Computed values

RaCrTeO6 (space group C2) | r2SCAN shifted to the HSE06 gap | long-wavelength refractive index 1.92 | high-frequency relative permittivity 3.68 | RI at 589 nm 1.97 | optical anisotropy Δn in the long-wavelength limit 0.124 | birefringence at 589 nm 0.150 | Abbe's number 20
In<sub>3</sub>Se<sub>2</sub>S<sub>2</sub> (space group C2/m) | DFT-r2SCAN | G 29.2 GPa | modulus of elasticity 73.0 GPa | Poisson's ratio ν 0.25 | mass density 5.60 g cm⁻³ | incompressibility K 48.0 GPa | universal anisotropy 0.21
LiCoCrO4 (space group C2/c) | r2SCAN+U | formation energy per atom -1.8 eV atom⁻¹
TiS3 (space group P21/m) | r2SCAN+rVV10 shifted to the HSE06 gap | refractive index n along [010] at λ = 589 nm 2.59 | n(589 nm) nearly ⊥ ab 3.35 | n (λ = 589 nm, E at 3° to a) 3.52
Mg<sub>2</sub>Pd<sub>9</sub>Cu (space group P4/mmm) | DFT-r2SCAN | volume 15 Å3/atom
PbGaIO6 (space group P312) | r2SCAN shifted to the HSE06 gap | direct absorption onset at α = 1 μm⁻¹ 3.54 eV | theoretical absorption edge offset above E<sub>g</sub> 0.39 eV | direct absorption onset at α = 10 μm⁻¹ 3.95 eV | α<sub>direct</sub> at λ = 589 nm 0.00 per μm | η<sub>max</sub> of an ideal 0.5 μm thick solar cell (direct transitions only) 1.0 %
PuNi4 (space group C2/m) | DFT-r2SCAN | nearest-neighbour Ni–Ni distance 2.41 Å | Pu–Ni nearest-neighbor distance 2.77 Å
NaTlCd2O4 (space group I4/mmm) | DFT-r2SCAN | conduction-band density-of-states effective mass 0.20 m_e | CB effective density of states at 300 K 2.2e+18 cm⁻³ | energy distance from the lowest conduction band to the next 3.15 eV | hole effective mass 0.90 m_e | DOS effective mass m*<sub>DOS</sub> (holes) 1.6 m_e | 300 K effective density of valence-band states N<sub>V</sub> 5.3e+19 cm⁻³
C<sub>2</sub>H<sub>4</sub>K<sub>2</sub>N<sub>8</sub>O<sub>2</sub> (space group P2<sub>1</sub>/c) | r2SCAN+rVV10 | effective mass of holes in the a direction 2.5 m_e | b-axis hole effective mass 42 m_e
LaIr<sub>3</sub>Ga<sub>4</sub> (space group P4/mmm) | DFT-r2SCAN | magnitude of the Ga quadrupole coupling constant 5.10 MHz | frequency of the uppermost Ga NQR line 2.67 MHz
Rb3B6O10Cl (space group R3m) | DFT-r2SCAN | magnitude of the Cl quadrupole coupling constant 1.51 MHz | frequency of the uppermost Cl NQR line 0.753 MHz
Pd6Al2B (space group Fm-3m) | DFT-r2SCAN | formation energy per atom -0.6 eV atom⁻¹